Calculated properties

crystal  theory  remark  hopping barrier for interlayer transport down the step, measured from the upper-edge site [eV]  push-out barrier for step descent, from the upper edge [eV]
single Rh adatom at an A-type step on Rh(111) with Mg in every other edge site  r2SCAN+rVV10  this method missed its lab check on barriers; the adatom is metastable, as it's lower once it enters or rearranges the surface; the program warned about an electronic state; the slab's magnetism may be an artefact; the added element's arrangement is assumed  1.118  0.185